HSE06 (VASP, on relaxed structures) gives As hopping along O-Si⁴⁺-O at a Si(111)/SiO2 interface, model A (around 14: Si-O-Si 139° and 118°) at +0.1% strain a formation energy relative to the atom in crystalline Si of 1.66 eV. HSE06 (CP2K, on relaxed structures) predicts that the Si hop along the Si³⁺–O–Si³⁺ bridge in model B of the SiO₂/Si(110) interface (across 27, ∠Si–O–Si = 138°) has a formation energy relative to the atom in crystalline Si of 1.91 eV.